With PBEsol, we obtain for L12 Ni<sub>3</sub>Ga a D(E) averaged from about 0.4 eV below to about 0.4 eV above E<sub>F</sub> of 1.015 states/eV per atom, a spin polarisation in the vicinity of the Fermi level of -27.29 %, a max. Γ phonon freq. (computed cell) of 298.1 cm⁻¹ and a max. atomic spin moment m<sub>s</sub> of 0.276 μB.
With PBEsol, we obtain for intermetallic CaYCuAg [F-43m, #216] a volume of 22 Å³/atom.
Calculations on Ca<sub>3</sub>Al<sub>2</sub>Te<sub>6</sub> (calcium aluminum telluride) [R3, #146] with MACE-MPA-0 (machine-learned potential) yield a volume of 39 Å³/atom.
Calculations on In8P5Sb3 [Pm] with r²SCAN yield a wavenumber of the lowest-lying optical phonon at the Brillouin zone centre (negative if imaginary) of 29.18 cm⁻¹.